r²SCAN+rVV10 gives a loss peak (mostly the Si-H stretch of SiH bonded to three Si) in the infrared difference spectrum (after less before, reacting groups only, field normal to the surface, 20 cm-1 line width) of the step Cl* + H* → HCl(g) (at the two atoms of one dimer (Si-Cl and Si-H)) on (2×1)-reconstructed Si(001) with all other surface sites left bare (A_cell = 2.4 nm²) (remark: not checked against measurements; this method's intensities are noisy on Si and Ge, and weak ones by twofold or more; the product may have lower forms) a loss of infrared intensity per cell, expressed as that of a single line of equal height of 14 km/mol.
r²SCAN+rVV10 predicts that a loss peak (mostly the O-H stretch of hydrogen-bonded OH bonded to Si) in the infrared difference spectrum (after less before, reacting groups only, field normal to the surface, 20 cm-1 line width) of the step Hf-O-H* + SiH3(NiPr2) → Hf-O-SiH3* + HNiPr2 (earlier: HfCl4 binds at O-H and loses Cl as HCl, then H2O replaces the grafted group's Cl with OH, releasing HCl (three times)) on SiO2(101) (α-cristobalite, 4.9 single silanols/nm²) (A_cell = 1.6 nm²) (remark: not checked against measurements; the product may have lower forms) has a loss of infrared intensity per cell, expressed as that of a single line of equal height of 250 km/mol.
r²SCAN+rVV10 gives a loss peak (mostly the N-H stretch of NH bonded to two Si) in the infrared difference spectrum (after less before, reacting groups only, field normal to the surface, 20 cm-1 line width) of the step N-HfCl3* + NH3 → N-HfCl2(NH2)* + HCl (earlier: HfCl4 binds at N-H and loses Cl as HCl) on β-Si3N4(0001) with surface densities of 6.0 nm⁻² for NH2 and 6.0 nm⁻² for NH (A_cell = 1.5 nm²) (remark: not checked against measurements; the product may have lower forms) a loss of infrared intensity per cell, expressed as that of a single line of equal height of 13 km/mol.